DFT results

A complex of a vacant boron site and magnesium replacing boron (VB–MgB) in cubic BN (space group F4̄3m) was studied in r²SCAN (remark: Mg_B–v_B can rearrange into a lower defect), where its (1-/2-) level relative to the valence band maximum equals 1.96 eV and its (2-/3-) level relative to the valence band maximum equals 2.35 eV.

A vacant beryllium site (VBe) in rhombohedral BeK₄P₂ (space group R3̄m) was studied in HSE, where its (2+/1+) level relative to the valence band maximum equals 0.19 eV, its (2+/1+) level's depth below the conduction band minimum equals 1.70 eV, its (1+/0) level relative to the valence band maximum equals 1.08 eV and its (1+/0) level's depth below the conduction band minimum equals 0.80 eV.

Within HSE, a vacant silicon site (VSi) in orthorhombic MgSiP₂ (space group Pna2₁) (remark: further charges may be stable) is found to have a (2+/0) level relative to the valence band maximum of 0.74 eV, a (2+/0) level's depth below the conduction band minimum of 1.81 eV, a (0/2-) level relative to the valence band maximum of 2.19 eV, a (0/2-) level's depth below the conduction band minimum of 0.35 eV, a (2-/4-) level relative to the valence band maximum of 2.22 eV and a (2-/4-) level's depth below the conduction band minimum of 0.33 eV.

Within HSE, gallium replacing tin (GaSn) in rhombohedral SnS₂ (space group R3̄m) (Wyckoff site 6c, atomic coordinates 0, 0, 0.44) (remark: further charges may be stable) is found to have a (1+/1-) level relative to the valence band maximum of 0.68 eV and a (1+/1-) level's depth below the conduction band minimum of 1.58 eV.